We ran DFT (r2SCAN) on SrSmAlO4 (I4mm) and found that its distance to the next valence band is 0.03 eV.
We ran r2SCAN+rVV10 on Rb6HCl2F3 (C2/m) and found that its distance to the next valence band is 2.15 eV.
When Ra2AcBiO6 (R-3) is calculated with DFT (r2SCAN), the distance to the next valence band is 0.00 eV.
When Zn2PCl (I-42d) is calculated with DFT (r2SCAN), the distance to the next valence band is 0.00 eV.
We ran DFT (r2SCAN) on magnesium pyroborate (Mg2B2O5) (P1) and found that its distance to the next valence band is 0.69 eV.
We ran r2SCAN+rVV10 on Na2HgTe2 (Ibam) and found that its distance to the next valence band is 0.08 eV.
When C7H6CdN4S2 (P21/c) is calculated with r2SCAN+rVV10, the distance to the next valence band is 0.00 eV.
When FrHBrCl (Pm) is calculated with r2SCAN+rVV10, the distance to the next valence band is 0.00 eV.